Calculated properties

Q: What does r²SCAN+D3(BJ) give for 1T-SnS2?
A: The calculated smallest direct gap is 2.256 eV.
When it is measured, the smallest direct gap is 2.88 eV (CdI2 type, single crystal, forbidden direct transitions, optical absorption).

Task: estimate the PBEsol result for 2H-SiC [P6_3mc] ((11-20) plane strained biaxially by -0.8%).
Answer: calculated smallest direct gap 3.795 eV
Experimentally, unstrained SiC (cubic, F-43m) has a smallest direct gap of 6.0 eV (300 K).